Calculated properties

formula  symmetry  method  result
monoclinic praseodymium scandium borate  -  r²SCAN  Pr-projected ⟨ω$_{ph}$⟩ 125 cm-1; Sc-projected ⟨ω$_{ph}$⟩ 286 cm-1; B-projected ⟨ω$_{ph}$⟩ 896 cm-1; O-projected ⟨ω$_{ph}$⟩ 492 cm-1
Dy3 Ga1 S6  Cmc2$_{1}$  r²SCAN  Dy-projected ⟨ω$_{ph}$⟩ 105 cm-1; Ga-projected ⟨ω$_{ph}$⟩ 184 cm-1; S-projected ⟨ω$_{ph}$⟩ 245 cm-1